Simulation summary

At the binary-encounter-Bethe (BEB) theory on Hartree-Fock orbitals with an ωB97M-V threshold level, gaseous Hf(SiH3)(OMe)3 (name: trimethoxo(silyl)hafnium) (remark: not checked against measurements; Hartree-Fock's electronic state may differ from DFT's) shows a total electron impact ionisation cross-section at 70 eV of 20.8 Å², a total electron impact ionisation cross-section at 100 eV of 20.5 Å², a total electron impact ionisation cross-section at 200 eV of 16.5 Å², a total electron impact ionisation cross-section at 500 eV of 9.86 Å² and a total electron impact ionisation cross-section at 1000 eV of 6.01 Å².